Simulation summary

PBEsol ΔSCF on r²SCAN+rVV10 geometries run on hydroxylated α-cristobalite SiO₂(101) (single silanols, 4.9 OH/nm²), Cl atom (in Cl3HOW; bonded to W; one of 2 alike) of the adsorbed product of the step O-WCl4* + H2O → O-WCl3(OH)* + HCl (earlier: WCl5 binds at O-H and loses Cl as HCl), θ = 0.61 nm⁻² (remark: not checked against measurements; the product may have lower forms) finished: core-level Cl 2p3/2 binding-energy shift (relative to Cl bonded to H in gaseous HCl) = -2.59 eV
PBEsol ΔSCF on r²SCAN+rVV10 geometries run on hydroxylated α-Al2O3(0001), with 15.3 bridging OH per nm², Cl atom (bonded to Si; accepting 2 H bonds from O; one of 2 alike) of intact adsorbed SiH2Cl2, coverage 0.73 per nm² (remark: not checked against measurements; a bond of the surface opens) finished: core-level Cl 2p3/2 binding-energy shift (relative to Cl bonded to Si in gaseous SiH2Cl2) = -3.57 eV